Calculated properties

Calculations on the S_N-S_N associate in 2H-aluminium nitride (charge -1, spin 1/2, about Cs symmetry, nucleus: Al with 4 N at 1.88 to 1.91 Å, 3.27 Å from the atom with the most spin) with r2SCAN on HSE06 geometries (remark: the isotropic part lacks core polarization) yield an a_iso(²⁷Al) of 37.9 MHz and a b(²⁷Al) = (A_∥ − A_iso)/2 of 1.45 MHz.

Calculations on Y on Hf's site next to Y on Hf's site in HfO2 (Pca21) (charge -1, spin 1/2, about C1 symmetry, nucleus: Hf with 7 O at 2.05 to 2.21 Å, 2.15 Å from the atom with the most spin) with HSE06 (remark: this charge is never the stable one; the electron may be partly the host's own) yield a Voronoi atomic spin population ρ of -0.018 electrons, a PAW-sphere s spin population of the atom of -0.001 electrons, a p-orbital spin population in the atom's PAW sphere of -0.001 electrons and a d contribution to the site's PAW-sphere spin magnetisation of -0.018 electrons.

Calculations on gaseous GaH3(CO) (name: carbonyltrihydridogallium) with binary-encounter-Bethe (BEB) theory on G0W0 levels//ωB97X-D3(BJ) (remark: not checked against measurements) yield an electron energy at which the ionization cross section peaks of 80 eV.

With RPBE + transition-state theory with r2SCAN vibrations, we obtain for Si_ad on Si-terminated C49-ZrSi2(130) (non-reconstructed surface, lowest-γ termination) (remark: the same calculation in r2SCAN missed its lab check on pure metals' adatoms; a lower path may exist; this ideal face wouldn't be stable in equilibrium) a log10 of the defect diffusion coefficient along [001] in cm²/s at 300 °C of -8.4.

With LAK with a full core hole on r2SCAN geometries, we obtain for an O atom (neighbours Ga at 1.87 Å (which has 4 O), Ga at 1.91 Å (4 O), Ga at 1.93 Å (4 O); 1.81 Å from the defect) at an O vacancy (charge +2; the missing O was bonded to 2 Ga and 2 Zn; nearest metals Ga at 2.2 Å, Ga at 2.4 Å, Zn at 2.5 Å, Zn at 2.7 Å and Ga at 3.0 Å) in amorphous Ga-Zn-O with Ga:Zn = 5:1 (1 eV smearing, energy calibration from the experimental ZnO peak position) (remark: not checked against measurements; a learned potential made the glass; includes a lasting rearrangement of the glass) a maximum cross-section σ_max of the 1st of 2 O K-edge absorption peaks of 1.54 Mb and a σ_peak (O K-edge, 2nd of 2 peaks) of 0.91 Mb.

Calculations on a missing Si atom near the interface of SiO2 on the polar faces of 4H-SiC (4H-SiC(0001) Si-face/SiO2, interface no. 1, 0.7 Å on the semiconductor side) with HSE06 (remark: one site in one model; one charge is only metastable; this method missed its lab check) yield a thermodynamic charge-state transition energy (-3/-4) measured from the valence band top of 4H-SiC of 3.45 eV.

Calculations on In_i in Ta2AlC (P63/mmc, #194) with RPBE on r2SCAN geometries (remark: not checked against measurements; it pushes an atom of Al off its site) yield an E_sol(In) vs. bulk In of 2.96 eV.

With optB88-vdW//rev-vdW-DF2, we obtain for the bond scission of adsorbed CH2CH that gives CH2* and CH* on the Al-terminated (10-11) surface of Ni2Al3 (remark: the same calculation in rev-vdW-DF2 missed its lab check) an E_TS − E_IS, with the adsorbed reactant as initial state of 1.09 eV.

Calculations on the C_Si-Sc_Si associate in 4H-carborundum (P63mc, #186) (4H polytype, charge 0, spin 1/2, on the hexagonal site of Si and the quasi-cubic site of Si, about Cs symmetry, nucleus: Sc with 4 C at 2.10 to 2.23 Å, part of the defect, 3.0 Å from the atom with the most spin) with HSE06 (remark: not checked against measurements; the sign means little, as η is near 1) yield a scandium-45 quadrupole coupling constant (QCC) of 10.9 MHz and an EFG asymmetry parameter η of 0.92.

Calculations on Al(CH3)2Cl* + CuI* -> Al(CH3)2ClI* + Cu* on Al/Cu-terminated θ CuAl2 (101) with RPBE//rev-vdW-DF2 (remark: only an estimate, as no saddle converged; further bonds break past the saddle) yield an activation energy relative to the separately adsorbed reactants of 0.62 eV.

Calculations on the MoO2I2 + TiCl4 → MoO2ClI + TiCl3I ligand-exchange transition state in the gas phase (step 1 of 2 on the singlet surface) with ωB97X-D3(BJ) yield a Ti–I distance (bond formed in the reaction) of 3.08 Å and a Mayer bond order for the titanium–iodine bond established in the course of the reaction of 0.33.

With r2SCAN+rVV10, we obtain for the band of the O-H stretch of weakly hydrogen-bonded OH bonded to Si (one mode per cell) at the reacting site after the step O-H* + Hf(MeCp)2Me(OMe) → O-Hf(MeCp)2Me* + MeOH on α-cristobalite SiO2(101) slab bearing 4.9 single silanols (≡Si-OH) per square nanometer of surface (A_cell = 1.6 nm²) (remark: not checked against measurements; the product may have lower forms) an IR band intensity per simulation cell (electric field along the surface normal) of 15 km/mol.